First-principles data

| formula | space group | system | theory | remark | result |
|---|---|---|---|---|---|
| iridium | Fm-3m | cleavage fracture on a (111) plane decorated with La_Ir substitutional defects, 3.91 La atoms/nm² (1 per 4 primitive surface cells), charge-neutral supercell, cleaved between atomic layers 2.22 Å apart | PBEsol on rescaled r2SCAN geometries | not checked against measurements; may be of another magnetic state | relaxed cleavage energy (sum over both faces) 2.81 J/m2 |
| molybdenum | Im-3m | cleavage fracture on a (100) plane decorated with Pt_Mo substitutional defects, 2.52 Pt atoms/nm² (1 per 4 primitive surface cells), charge-neutral supercell, cleaved between atomic layers 1.58 Å apart | RPBE on rescaled r2SCAN geometries | not checked against measurements; may be of another magnetic state | relaxed cleavage energy (sum over both faces) 5.09 J/m2 |
| Ti2AlC | P63/mmc | cleavage on the (11-20) plane, MAX-phase structure, cut between atomic planes 1.53 Å apart, with Ti, Al and C outermost on both sides | PBEsol on rescaled r2SCAN geometries | not checked against measurements; may depend on the slab's thickness | Griffith work of fracture after relaxation in a 1×1 in-plane cell (both fracture surfaces together) 5.34 J/m2 |
| Ru | P63/mmc | cleavage through a sheet of Pd on Ru sites in the (0001) plane, 3.95 Pd per nm² or 1 per 4 primitive cells of the plane, neutral cell, cut between atomic planes 2.13 Å apart | r²SCAN | not checked against measurements | relaxed cleavage energy (sum over both faces) 5.14 J/m2 |
| Co | P63/mmc | cleavage through a sheet of Ta on Co sites in the (0001) plane, 4.78 Ta per nm² or 1 per 4 primitive cells of the plane, neutral cell, cut between atomic planes 1.98 Å apart | PBEsol | not checked against measurements | relaxed cleavage energy (sum over both faces) 5.03 J/m2 |
| rhodium | Fm-3m | cleavage fracture on a (111) plane decorated with Sc_Rh substitutional defects, 4.0 Sc atoms/nm² (1 per 4 primitive surface cells), charge-neutral supercell, cleaved between atomic layers 2.19 Å apart | RPBE on rescaled r2SCAN geometries | not checked against measurements; may be of another magnetic state | relaxed cleavage energy (sum over both faces) 3.55 J/m2 |